{"formula": "clean (110) facet of W", "case": "reaction SiPh(OMe)3 → SiPh(OMe)2* + OMe* (SiPh(OMe)3 = trimethoxy(phenyl)silane), slab cell with a surface area of 1.13 nm²", "xc": "RPBE//r2SCAN+rVV10", "remark": "r2SCAN+rVV10 missed its lab check on barriers; crowded by its periodic images", "surface reaction barrier starting from the adsorbed state [eV]": 0.72, "apparent barrier (transition state vs. separated reactants) [eV]": -0.46}
{"formula": "Ge-doped monoclinic ZrO2 (P21/c) with 6.25% of cation sites substituted", "case": "film constrained in plane to the (001) net of the polar phase, biaxially strained by +1%, own lowest-energy orientation, alloy modeled by one Zr30Ge2O64 SQS", "xc": "HSE06 on r2SCAN+rVV10 geometries", "remark": "not checked against measurements", "energy relative to the polar orthorhombic Pca2_1 film [meV per formula unit]": -59.7}
{"formula": "strontium-doped wurtzite Zn0.67Mg0.33O (8.33% of cation sites)", "case": "fully relaxed, single Zn28Mg16Sr4O48 SQS", "xc": "r2SCAN+rVV10", "mean atomic charge of Zn from Bader analysis [e]": 1.27, "mean atomic charge of Mg from Bader analysis [e]": 1.73, "mean atomic charge of Sr from Bader analysis [e]": 1.53, "mean atomic charge of O from Bader analysis [e]": -1.44}
{"formula": "dissociation of gaseous ZrCl(NH2) into ZrCl and NH2", "xc": "PBE0-D3(BJ)//ωB97X-D3(BJ)", "remark": "not checked against measurements; a ground state's spin is unsure", "bond dissociation energy (BDE) at 0 K [eV]": 4.34}
{"formula": "Al on In's site with added H near the interface of amorphous Al2O3 on amorphous In3GaZn2O8", "case": "2.3 Å into the amorphous In3GaZn2O8 from interface 1", "xc": "HSE06", "remark": "one site in one model; one charge is only metastable; this method missed its lab check", "defect level (+1/0) above EV of a-In3GaZn2O8 [eV]": 3.93}
{"formula": "an interstitial O2 molecule in amorphous In-Ga-Zn oxide (In:Ga:Zn = 1:3:6)", "case": "at a site beside a void where it rests at charge 0 as a triplet O2 molecule, with O bonded to no metal, and O bonded to Zn at 2.43 Å, Fermi level at the conduction band minimum, against O2 gas", "xc": "HSE06 (relaxed in HSE06)", "remark": "a learned potential made the glass; not checked against measurements, and a related check on crystals missed; without dispersion; one site in one model", "E^f (q = 0) [eV]": 1.10, "E^f (q = -1) [eV]": 0.47, "E^f (q = -2) [eV]": 0.00}
{"formula": "rock-salt MgO with 8 Ca for Mg in 16 formula units", "case": "one quasi-random cell, stress-free", "xc": "PBEsol", "remark": "not checked against measurements", "energy relative to 0.5 rock-salt MgO + 0.5 rock-salt CaO [meV per formula unit]": 198.6}
{"formula": "hydroxylated wurtzite ZnO(0001), with 5.6 bridging OH per nm²", "case": "reaction O-ZnEt* + O3 → O-Zn(CH2CH2-OOOH)* (oxidant's insertion; following O-H* + ZnEt2 → O-ZnEt* + C2H6; the grafted Zn is bonded to one O and one OH of the surface), 1.08 nm² cell", "xc": "transition-state theory on RPBE//r2SCAN+rVV10", "remark": "not checked against measurements; a higher saddle may lie on the way; a spin crossing wasn't calculated; an electron probably moves on adsorption; its electronic state is in doubt; one determinant describes ozone poorly; the polar slab has an unscreened field; the surface has already gained unpaired spins", "log10 of the rate constant in s⁻¹ from the adsorbed state at 100 °C": 6.4, "log10 of the rate constant in s⁻¹ from the adsorbed state at 200 °C": 7.8, "log10 of the rate constant in s⁻¹ from the adsorbed state at 300 °C": 8.8, "log10 of the rate constant in s⁻¹ from the adsorbed state at 400 °C": 9.4}
{"formula": "CHC(CH)OH(ads) → CHCOH(ads) + CH(ads) on Ni(111)", "xc": "rev-vdW-DF2", "remark": "the barrier may be too low, as DFT didn't follow the whole path", "C–C separation in the transition state of the bond undergoing scission [Å]": 1.92, "transition-state imaginary-mode wavenumber with immobile slab atoms, sign dropped [cm^-1]": 234, "transition-state net Bader charge of the adsorbate [e]": -0.78, "ZPVE correction to the forward barrier height [eV]": -0.06}
{"formula": "the gas-phase dissociative electron attachment e⁻ + SiH3(NC4H8) → SiH3 + NC4H8⁻", "case": "ligand: pyrrolidino", "xc": "PBE0-D3(BJ)//ωB97X-D3(BJ)", "remark": "not checked against measurements", "minimum energy thermochemically required for the reaction at 0 K [eV]": 3.14}
{"formula": "Σ41 (910)[001] symmetric tilt grain boundary in bcc Ta", "xc": "PBEsol + spin-orbit coupling + Landauer transport", "remark": "the same calculation in r2SCAN missed its lab check; a lower structure may exist", "specific resistance [fΩ m²]": 0.377, "mean electron reflectivity [%]": 40.6, "G/A (Landauer) [×10¹⁵ S/m²]": 1.076}
{"formula": "α-cristobalite SiO2(101) slab with single (Q3) silanols at a coverage of 4.9 nm⁻²", "case": "C atom (in C12H15Hf; bonded to H, 2 C and Hf; one of 8 alike) of the adsorbed product of the step O-Hf(MeCp)2(OMe)* → O-HfH(MeCp)2* + H2C=O (earlier: Hf(MeCp)2Me(OMe) binds at O-H and loses Me as CH4), areal coverage of 0.61 per square nanometer", "xc": "r2SCAN+rVV10", "remark": "the product may have lower forms", "bond length d(C-H) [Å]": 1.08, "bond distance R(C–C) [Å]": 1.41, "bond length d(C-Hf) [Å]": 2.48, "Δz above the uppermost heavy atom of the adsorbate-free surface [Å]": 2.5}
{"formula": "hydroxylated monoclinic HfO2(001) (bridging OH density 7.6 nm⁻²)", "case": "band of the O-H stretch of OH bonded to two Hf (one mode per cell) at the reacting site before the step O-H* + SiMe3(NMe2) → O-SiMe3* + HNMe2, A_cell = 1.1 nm²", "xc": "PBEsol", "average bond length for the stretching mode [Å]": 0.971}
{"formula": "the reaction Rh(CO)2* → Rh(CO)* + CO* on Rh(211)", "xc": "RPBE//rev-vdW-DF2", "Ea from the adsorbed reactant [eV]": 0.20}
{"formula": "amorphous InZnO_x (In/Zn = 1/2)", "case": "Zn atom (bonded to 4 O at 1.92 to 2.10 Å), undefected host, quenched structure no. 2", "xc": "r2SCAN with semicore states", "remark": "such values missed their lab check; a learned potential made the glass", "C_Q (e²qQ/h) of ⁶⁷Zn [MHz]": 26.0}
{"formula": "bare Ru(0001) vs. methylated a-SiO2 as a SiOCH model (2.8 nm⁻² Si-CH3, 1.4 nm⁻² OH)", "case": "initial uptake of (1-ethyl-1,4-cyclohexadiene)(ethylbenzene)ruthenium after the inhibitor aniline (100 Pa; a layer with a one-molecule gap in each cell wherever it stays), p_precursor = 10 Pa", "xc": "transition-state theory on r2SCAN+rVV10 (no better than guessing on published processes)", "remark": "this method missed its lab check on sticking probabilities; first steps on ideal surfaces, not a film's selectivity; one patch of a glass that a learned potential made; the limits are for a further step that takes 1 s or no time; the slab may have a lower form; this approach missed its lab check on selectivity; uptake on Ru(0001) may be too high; uptake on SiOCH is rough", "lower limit of log_10[R_uptake(Ru(0001))/R_uptake(SiOCH)] at 150 °C": 11.9, "lower limit of log_10[R_uptake(Ru(0001))/R_uptake(SiOCH)] at 250 °C": 10.9, "lower limit of log_10[R_uptake(Ru(0001))/R_uptake(SiOCH)] at 350 °C": 10.1, "upper limit of log10(R_Ru(0001)/R_SiOCH) for uptake at 150 °C": 14.0, "upper limit of log10(R_Ru(0001)/R_SiOCH) for uptake at 250 °C": 15.0, "upper limit of log10(R_Ru(0001)/R_SiOCH) for uptake at 350 °C": 14.9}
{"formula": "diamond cubic Si", "sg": "Fd-3m", "case": "In on Si's site, charge 0, spin 1/2, about Cs symmetry, nucleus: Si with 3 Si at 2.33 to 2.35 Å and 1 In at 2.53 Å, 4.13 Å from the atom with the most spin, mean of 2 alike", "xc": "HSE06", "remark": "the cell is far too small for this state; the isotropic part lacks core polarization", "Fermi-contact hyperfine coupling a for silicon-29 [MHz]": 0.17, "²⁹Si dipolar hyperfine coupling T (A∥ = a_iso + 2T) [MHz]": -3.78}
{"formula": "α-In2Se3/α-In2Se3 bilayer (top layer fourfold side up, bottom layer fourfold side down, stacking AbBcA BaCcB)", "case": "biaxially strained by +4%, stacking written from the bottom layer up, anion sites capitalized", "xc": "r2SCAN+rVV10", "remark": "not checked against measurements", "vdW gap d_vdW (atomic plane to atomic plane) [Å]": 2.956, "potential step (top vacuum minus bottom vacuum) [mV]": 13.4, "interlayer shear mode of rigid layers [cm^-1]": 14.0, "wavenumber of the rigid-layer breathing mode [cm^-1]": 22.2, "electrostatic potential offset Δφ of the upper layer relative to the lower (averaged over atomic positions) [mV]": 13.9, "transferred electron density Δn (bottom layer → top layer) [×10¹² cm⁻²]": -0.94}
{"formula": "Sc_Ti substitutional defect at the 180° DW on (100) in tetragonal PbTiO3", "case": "a and b fixed to the SrTiO3 lattice, q = -1, defect site (0.5, 0.5, 0.5) in the paraelectric reference cell, 65 Å² of wall per defect, wall kept planar as it moves", "xc": "r2SCAN+rVV10", "remark": "not checked against measurements; uncorrected for its images' field, which can attract the wall", "migration barrier for the domain-wall step through the defect, easier direction [eV]": 0.191, "migration barrier for the domain-wall step through the defect, harder direction [eV]": 0.192, "highest overall energy barrier for domain-wall motion past the defect in the easier direction [eV]": 0.423, "Ea for domain-wall motion past the defect (overall, hard direction) [eV]": 0.424}
{"formula": "2H-molybdenum(IV) sulfide", "sg": "P6_3/mmc", "case": "H in an interstitial position paired with H in an interstitial position (H(i)–H(i)), 2H polytype, at the measured lattice, charge 0, Ci symmetry, local vibrational mode: the highest of 4, mainly a stretch of H-H", "xc": "PBEsol", "harmonic frequency [cm^-1]": 3783}
{"formula": "gas-phase reaction AlCl(NMe2)2 → AlCl(NMe2) + NMe2", "xc": "a collision-limit estimate on r2SCAN-D4//PBE0-D3(BJ)", "remark": "not checked against measurements", "log10(k∞,max/s⁻¹) at 200 °C": -18.4, "log10(k∞,max/s⁻¹) at 300 °C": -11.7, "log10(k∞,max/s⁻¹) at 400 °C": -7.1}
{"formula": "gas-phase dissociation Hf(CH2Ph)Cl3⁻ (rearranged) → Hf(CH2Ph)Cl2 + Cl⁻", "xc": "ωB97M-V//ωB97X-D3(BJ)", "remark": "not checked against measurements", "dissociation energy (T = 0 K) [eV]": 2.57}
{"formula": "P21/c Hf0.5Zr0.5O2 with 3.12% of the cations replaced by In and 3.12% by Ta", "case": "fully relaxed, single Hf15Zr15InTaO64 SQS", "xc": "r2SCAN+rVV10", "orientationally averaged static dielectric constant, clamped cell": 18.7, "smallest principal component of the clamped static dielectric tensor": 15.3, "intermediate principal value of the clamped static dielectric tensor": 19.6, "ε_max^S (static, largest principal value)": 21.2}
{"formula": "wurtzite-structure (B4) CoO(0001) with 5.7 bridging OH per nm², standing in for the native oxide of cobalt", "case": "reaction O-H* + HfCl4 → O-HfCl3* + HCl, surface cell area 1.40 nm², p = 10 Pa", "xc": "transition-state theory on r2SCAN+rVV10", "remark": "this method missed its lab check on sticking probabilities; other bonds change too; the products lie above the transition state; the saddle covers only an earlier part of the step; the saddle covers only part of the step; with estimated vibrations", "log10 of the reaction probability at 250 °C": 0.0}